Computed values

Ac4N2SeO2 (space group C2/m) | PBEsol (remark: doubtful: the cell and its end members may not have kept one structure) | mixing enthalpy with respect to C2/m Ac4N2O3 and C2/m Ac4N2Se3: 62.53 meV atom⁻¹